Computed values

1. monoclinic I4KRb2Tl (P2/m): r2SCAN lowest q = 0 optical phonon frequency ν_opt (minus sign if imaginary) 23.43 cm-1, mean high-frequency relative permittivity 3.126, directionally averaged long-wavelength refractive index 1.768
2. hexagonal FeGaO3 (P6_3/mmc): PBEsol+DMFT (remark: not the ground state) calculated energy band gap 3.83 eV [experiment: FeGaO3 (Pna21): band gap 2.7 eV (approximate value, photocatalyst powder)]